First-principles data

| formula | symmetry | case | method | density of states within about 0.2 eV of the Fermi energy [states/eV per atom] |
|---|---|---|---|---|
| epsilon-Ti2N | P42/mnm | +2.4% biaxial strain in the (110) plane | r²SCAN+rVV10 | 0.482 |